PBEsol gives In<sub>8</sub>Ag<sub>3</sub>Ni (C2) (uniaxial strain ∥ [001]: +1%) (remark: doubtful) a density of states within about 0.4 eV of the Fermi level of 0.380 states/eV per atom.
TPSS predicts that GeInSb3Te7 (P3m1) has a density of states within about 0.4 eV of the Fermi level of 0.180 states/eV per atom.
RPBE gives Ruddlesden-Popper Mo<sub>2</sub>Sr<sub>3</sub>O<sub>7</sub> (I4/mmm) ((001) plane strained biaxially by +1%) a density of states within about 0.4 eV of the Fermi level of 0.384 states/eV per atom and a mean in-plane stress, positive in tension of 2.463 GPa.
PBE gives SnSi<sub>3</sub> (P2<sub>1</sub>/m) (constrained to the GeSi<sub>3</sub> lattice) (remark: doubtful) a density of states within about 0.4 eV of the Fermi level of 0.130 states/eV per atom.
rSCAN gives Ge<sub>3</sub>Si<sub>5</sub>C<sub>4</sub> (P3m1) a density of states within about 0.4 eV of the Fermi level of 0.196 states/eV per atom.
r2SCAN+D3(BJ)+SOC predicts that MoW<sub>2</sub>N<sub>3</sub> (P3m1) has a density of states within about 0.4 eV of the Fermi level of 0.651 states/eV per atom.
r2SCAN predicts that SbBN<sub>2</sub> (P-6m2) has a density of states within about 0.4 eV of the Fermi level of 0.196 states/eV per atom.
PBE gives HfTaWC3 (C2/c) a density of states within about 0.4 eV of the Fermi level of 0.351 states/eV per atom.
LDA predicts that MoWTa<sub>2</sub>Se<sub>8</sub> (P3m1) (uniaxial [11-20] strain of +1.5%, laterally clamped) has a density of states within about 0.4 eV of the Fermi level of 0.358 states/eV per atom.
r2SCAN predicts that Ni<sub>2</sub>CoMn (Pmmm) (uniaxial [001] strain of +1%, laterally clamped) has a density of states within about 0.4 eV of the Fermi level of 0.866 states/eV per atom and a largest spin moment on one atom of 3.397 μB.
revPBE gives NiPdPtFe (Pmm2) a density of states within about 0.4 eV of the Fermi level of 0.908 states/eV per atom, a spin polarisation near the Fermi level of -53.61 % and a largest spin moment on one atom of 3.234 μB.
PBE+D3(BJ) gives Hf<sub>4</sub>SSe<sub>5</sub>Te<sub>2</sub> (Pm) (constrained to the Mo<sub>4</sub>SSe<sub>5</sub>Te<sub>2</sub> lattice) a density of states within about 0.4 eV of the Fermi level of 0.588 states/eV per atom.
PBEsol predicts that MnPdSb (I-4m2) (remark: not the ground state) has a density of states within about 0.4 eV of the Fermi level of 0.469 states/eV per atom and a largest spin moment on one atom of 3.917 μB. In the lab, MnPdSb (half-Heusler, F-43m) shows an ordered moment of 3.95 μB (for Mn, spin moment only, XMCD sum rules).
PBEsol predicts that VO<sub>2</sub>(B) has a density of states within about 0.4 eV of the Fermi level of 0.430 states/eV per atom and a spin polarisation near the Fermi level of 81.88 %.
r2SCAN gives AlB5P6 (Amm2) a density of states within about 0.4 eV of the Fermi level of 0.050 states/eV per atom.
PBE gives WTaSSe<sub>3</sub> (Pm) a density of states within about 0.4 eV of the Fermi level of 0.326 states/eV per atom.
PBE+SOC predicts that ZrCo6Ge6 (P6/mmm) (+0.8% biaxial strain in the (11-20) plane) has a density of states within about 0.4 eV of the Fermi level of 0.701 states/eV per atom.
LAK gives VZr<sub>3</sub>N<sub>4</sub> (Pm-3m) ((001) plane strained biaxially by +1%) a density of states within about 0.4 eV of the Fermi level of 0.198 states/eV per atom and a largest spin moment on one atom of 2.246 μB.
PBEsol gives SnMoO<sub>4</sub> (Cmmm) ([010]–[100] shear strain: +2.4%) a density of states within about 0.4 eV of the Fermi level of 0.438 states/eV per atom and a largest spin moment on one atom of 1.333 μB.
PBEsol predicts that Nb<sub>2</sub>Ti<sub>5</sub>N<sub>7</sub> (C2/m) (ordered, space group C2/m, 33% unlike pairs) has a density of states within about 0.4 eV of the Fermi level of 0.422 states/eV per atom.
PBEsol gives TaNbC2 (C2/c) a density of states within about 0.4 eV of the Fermi level of 0.337 states/eV per atom and an energy relative to the C2/m order of 0.067 meV/atom.
PBEsol gives V<sub>2</sub>La<sub>2</sub>O<sub>9</sub> (C2/m) (constrained to the La<sub>2</sub>Ta<sub>2</sub>O<sub>9</sub> lattice) a density of states within about 0.4 eV of the Fermi level of 0.161 states/eV per atom.
vdW-DF-cx gives Na4Ga4SSe7 (P3m1) a density of states within about 0.4 eV of the Fermi level of 0.809 states/eV per atom.
r2SCAN+D3(BJ) predicts that Bi<sub>2</sub>Lu<sub>2</sub>AsCl (P3m1) (at 3 GPa) has a density of states within about 0.4 eV of the Fermi level of 0.582 states/eV per atom.